Computed values

CuAl₂ intermetallic [I4/mcm], vacancy-assisted indium migration, on Al's site, paired with a vacancy of Al
functional: optB86b-vdW on r2SCAN geometries
remark: the same calculation in r2SCAN missed its lab check
activation energy of diffusion at a fixed vacancy concentration: 0.44 eV

CO on the mixed nitrogen/titanium-terminated TiN (100) surface
functional: detailed balance with unit sticking on rev-vdW-DF2
remark: this method missed its lab check on binding energies
log10 of the desorption rate constant in s⁻¹ (200 °C): 6.9
log10 of the desorption rate constant in s⁻¹ (300 °C): 8.3
log10 of the desorption rate constant in s⁻¹ (400 °C): 9.3